Simulation summary

r2SCAN+rVV10 run on ZnO with 2.08% cation-site Ge doping compensated by 2.08% cation-site vacancies in the layered-hexagonal (h-BN-type) phase, layers held planar, fully relaxed, single Zn46GeO48 SQS finished: V/N_cation = 22.38 Å3, c/a axial ratio = 1.300
PBE0-D3(BJ)/SMD//B3LYP-D4 run on aqueous oxidation of the Si(OH)2-Si back bond at an edge site of an H-capped Si10 cluster modelling silicon (100), by H2O2 with HCl, 3 additional explicit water molecules, 1 M preassociated etchant, stepwise oxidation (remark: this method missed its lab check) finished: relative Gibbs energy of the pre-reactive complex (25 °C, separated reactants as zero) = 4.8 kJ mol⁻¹, free energy of TS1 (Si–O formation with H transfer) relative to the isolated reactants at 25 °C = 62.6 kJ mol⁻¹, relative free energy ΔG of the adduct IM1 at 25 °C (separated reactants taken as zero) = 52.9 kJ mol⁻¹, free energy of intermediate 2 (an adduct) with respect to the isolated reactants at 25 °C = 66.0 kJ mol⁻¹, relative free energy of the third TS with respect to the separated reactants, Si-O forms, Si-Si breaks, O-O breaks and H transfers, 25 °C = 82.0 kJ mol⁻¹, ΔG_PC relative to isolated reactants (T = 25 °C) = -492.4 kJ mol⁻¹
LAK on r2SCAN geometries run on In-Ga-Zn oxide (amorphous, 3:1:1 metal atomic ratio), O atom (bonded to 2 In, 1 Ga and 1 Zn; 3.82 Å from the defect) at interstitial H (charge -1; as H on metal; nearest metals In at 1.8 Å, In at 2.3 Å, In at 2.7 Å, In at 3.0 Å and Ga at 3.2 Å) (remark: such values missed their lab check; a learned potential made the glass; usually not the lowest form at this charge) finished: ¹⁷O NMR quadrupolar coupling parameter C_Q = 2.89 MHz
r2SCAN run on Si2CN4 in Aea2, Ce on C's site (remark: this charge state isn't settled) finished: d_NN(Ce–N) at q = -4 = 2.04 Å, off-center displacement of Ce (charge state -4) = 1.32 Å
PBEsol on r2SCAN geometries run on an extra Rh atom in amorphous Ta2N, relaxed from the largest voids, mean over sites (remark: the same calculation in r2SCAN missed its lab check; a learned potential made the glass; other atoms move most in some hops; an estimate, as the glass settled further at some sites; single hops understate the barrier to diffusion) finished: transition-state solution energy for the easiest hop, relative to bulk rhodium = 1.08 eV
r2SCAN run on amorphous In-Ga-Zn oxide (In:Ga:Zn = 3:2:1), O atom (bonded to 1 In, 1 Ga and 1 Zn; 3.98 Å from the defect) at an O vacancy holding one H (charge -1; as H on metal; the missing O was bonded to 2 In, 1 Ga and 1 Zn; nearest metals Zn at 1.8 Å, Ga at 2.0 Å, In at 2.2 Å, In at 2.6 Å and In at 3.3 Å) (remark: not checked against measurements; a learned potential made the glass; it may ionize in a larger cell; metals trap two of the electrons, and in HSE06 such forms are almost never as stable as charge +1; includes a lasting rearrangement of the glass; without the cell's charged background, about 0.2 eV higher per unit of positive charge; with the core hole its sign may differ) finished: initial-state O 1s core-level binding energy shift relative to the O average in the defect-free film = -0.10 eV, initial-state oxygen 1s core-electron binding energy minus that of the same atom without the defect = 0.08 eV
r2SCAN+rVV10 on rescaled r2SCAN geometries run on TaN in P-62m, C trapped at a vacancy of N, C next to 5 Ta, including the vacancy's formation, C taken from diamond, removed N referred to the pure element (remark: not checked against measurements) finished: solution energy without ZPE correction = 1.41 eV
DD-PBE0 on HSE06 geometries run on cubic indium oxide, Se(O) defect, charge +1, spin 1/2, about C1 symmetry, nucleus: In with 5 O at 2.09 to 2.24 Å and 1 Se at 2.90 Å, 2.9 Å from the atom with the most spin (remark: this charge is never the stable one; the isotropic part lacks core polarization) finished: Fermi contact hyperfine parameter a of ¹¹⁵In = 42.6 MHz, anisotropic ¹¹⁵In hyperfine interaction constant b (A∥ = a + 2b) = 12.7 MHz
LDA run on perovskite (CaTiO3)_8 containing 4 Ca-site Bi and 4 Ti-site Sc, single quasirandom supercell relaxed to zero stress, Cc, pseudocubic axes ordered a ≤ b ≤ c (remark: not checked against measurements; the perovskite cell's tilts and polarity may come from its cation order; the cell is polar, so this may be a frozen ferroelectric's response; includes local shifts around the defects) finished: ionic polarisation using formal charges = 48.3 μC cm⁻²
HSE06 on r2SCAN geometries run on cubic InP (indium phosphide) in F-43m, interstitial oxygen at the 30° Shockley partial with an phosphorus core, Burgers vector 1/6⟨112⟩, line along ⟨110⟩, glide plane (111), core structure: glide set, with its core atoms paired along the line, one defect per 16.7 Å of line (remark: the same calculation in r2SCAN missed its lab check in Si) finished: defect–dislocation interaction energy at defect charge q = 0, with attraction counted as positive = 0.87 eV
DD-PBE0 run on an O vacancy in amorphous Sn-Zn oxide (Sn:Zn = 1:2), mean over sites (remark: a learned potential made the glass; not checked against measurements; some of its traps are shallow in r2SCAN, and may ionise in a larger cell) finished: charge-state transition level (0/2+) under the CBM = 0.38 eV, trap depth below E_C of the (+2/0) level, after any downhill migration hop in each charge state = 0.29 eV, +2/0 transition level below the conduction band, with both charges kept at one site = 0.55 eV
r2SCAN run on V_O near the Al2SiO5/GaN(0001) interface, at 5.0 Å from interface 1 into amorphous Al2SiO5 (GaN (0001), Ga face, against Al2SiO5), site bonded to 2 Al plus 1 Si (remark: one site in one model; not converged with the cell's size; a lower structure may be missing; the same calculation in HSE06 missed its lab check) finished: effective Hubbard correlation energy U of the defect at charge +1 = -1.12 eV
PBEsol run on B diffusion along the coincidence interface of Cu(111) with Si-terminated 3C-SiC(111), 13:9 lattice match, 13.9° rotation, strains of -1.4% and -1.4% in SiC (remark: the same calculation in r2SCAN missed its lab check; an idealized interface) finished: energy penalty for substitutional occupancy by B relative to its most stable state there = 0.38 eV, ΔE(B_i) relative to the most stable B state there = 0.00 eV
r2SCAN+rVV10 run on hydroxylated α-Al2O3(0001), with 5.1 terminal OH and 5.1 bridging OH per nm², Si atom (in C3H9Si; bonded to 3 C, and to O of the surface) of the adsorbed product of the step O-H* + SiMe3(NMe2) → O-SiMe3* + HNMe2, coverage 0.73 per nm² (remark: the product may have lower forms) finished: smallest bonded Si–C distance = 1.86 Å, Si-C bond length (max) = 1.87 Å, length of the Si-O bond to the substrate = 1.63 Å, height z (z = 0 at the top heavy atom of the adsorbate-free surface) = 1.4 Å
rev-vdW-DF2 run on SnSSe-on-PtSe2 bilayer, with the SnSSe layer ordered S-Sn-Se upward, going from AbC AcB to AbC BaC stacking by sliding, bottom-up stacking notation, uppercase anions, strained into a commensurate 1×1 cell (remark: not checked against measurements) finished: lattice parameter = 3.734 Å
r2SCAN+rVV10 run on zinc blende Al0.67Sc0.33N with Zn on 4.17% of the cation sites and Si on 4.17% of the cation sites, stress-free, one quasi-random Al28Sc16Si2Zn2N48 cell finished: effective CN of Al = 4.0, average bond length l_av of Al = 1.909 Å, effective CN of Sc = 4.0, average bond length l_av of Sc = 2.069 Å, effective CN of Zn = 4.0, average bond length l_av of Zn = 2.037 Å